Computed values

rhombohedral intermetallic Fe7Pd (#166) was studied in PBEsol, where its density of states within about 0.2 eV of the Fermi level equals 0.953 states/eV per atom, its spin polarisation near the Fermi level equals -22.71 %, its shear modulus (Hill average) equals 81.53 GPa, its Young's modulus (Hill average) equals 211.7 GPa, its elastic constant C11 equals 292.6 GPa and its elastic constant C12 equals 116.4 GPa.
tetragonal intermetallic WCuAl2 (#123) was studied in r2SCAN, where its elastic constant C13 equals 141.2 GPa, its elastic constant C33 equals 241.8 GPa, its elastic constant C44 equals 111.9 GPa, its Poisson's ratio (Hill average) equals 0.309, its longitudinal speed of sound in a polycrystal equals 5.551 km/s and its transverse speed of sound in a polycrystal equals 2.919 km/s.
Within r2SCAN+rVV10, MgSnO3 (Pnma) is found to have an energy of formation of -2.3 eV/atom.
orthorhombic intermetallic WPt2 (#71) (12 GPa) was studied in HSE06, where its density of states within about 0.2 eV of the Fermi level equals 0.421 states/eV per atom and its mean Fermi velocity equals 7.043 10⁵ m/s.
tetragonal ordered Sc0.75In0.25N (#139) was studied in r2SCANh, where its theoretical band gap equals 1.6 eV.
Within WC, CuRhAl2 (P4/mmm) (remark: doubtful: it includes the strain energy of another functional's geometry) is found to have an energy of mixing from RhAl and CuAl in the Pm-3m structure of -23.56 meV/atom.
hexagonal Hf4AsC2S (#187) was studied in HSE03, where its density of states within about 0.2 eV of the Fermi level equals 0.294 states/eV per atom.
Within HISS, ZrTaSnS6 (P3m1) (at 2 GPa) is found to have a theoretical band gap of 0.0 eV.
Within rev-vdW-DF2, Nb2Pt (P4/nmm) (remark: without LO-TO splitting) is found to have a top optical phonon of 243 cm-1.
Within PET-OMAD-S (machine-learned potential), tetragonal B2PN (#122) is found to have a bulk modulus of 232 GPa.
tetragonal ordered Sn0.3Si0.7 (#119) ((001) plane strained biaxially by -1.5%) was studied in LDA, where its density of states within about 0.2 eV of the Fermi level equals 0.179 states/eV per atom, its energy relative to the unstrained cell equals 4.094 meV/atom and its mean in-plane stress, positive in tension equals -1.693 GPa.
Within PBEsol, Na2LaBiSe2S2 (P2/m) is found to have a theoretical band gap of 1.6 eV.
monoclinic InGaAlPTe3 (#8) was studied in r2SCAN (remark: doubtful), where its mean electron mass equals 0.17 m_e.
cubic CuBC4N4 (#215) (uniaxially strained by -4.5% along [001]) was studied in HSE06, where its volume equals 16 Å³/atom.
monoclinic LiAlS2O8 (#12) was studied in PBEsol, where its transverse speed of sound in a polycrystal equals 3.404 km/s and its elastic Debye temperature equals 500.8 K.
Within r2SCAN+rVV10, cubic intermetallic ZnAu2Sn (#225) is found to have an energy of formation of 0.0 eV/atom.